Simulation summary

With r²SCAN+U, we obtain for calcite-type CrBO₃ a shear modulus μ of 125 GPa and an elastic modulus of 314 GPa.